First-principles data

According to r²SCAN+rVV10, one NH3 molecule on free-standing graphene with a six-atom hole (one ring) (remark: r2SCAN+rVV10 missed its lab check on the few such cases measured; one such state, which may not be the lowest) has an energy relative to the free gas (dissociated and chemisorbed) of -7.82 eV.